With r²SCAN, we obtain for an O atom (neighbours Ga at 1.85 Å (which has 4 O), Zn at 1.90 Å (5 O), Zn at 1.92 Å (3 O); 2.61 Å from the defect) at an O vacancy holding two H (charge +1; as two H on metals; the missing O was bonded to 1 Ga and 2 Zn; nearest metals Zn at 1.8 Å, Ga at 2.2 Å, Zn at 2.5 Å, Zn at 3.3 Å and Ga at 3.7 Å) in amorphous InGaZnO4 of low density (5.53 g/cm³) (remark: a learned potential made the glass; the structure isn't a minimum in HSE06; this form is never the stable one in HSE06) a one-third of the trace of the ¹⁷O hyperfine tensor of -22.4 MHz, a smallest-magnitude principal value of the ¹⁷O hyperfine tensor of 0.9 MHz, a ¹⁷O hyperfine principal value (intermediate in magnitude) of 1.0 MHz and a ¹⁷O hyperfine tensor eigenvalue of greatest magnitude of -69.3 MHz.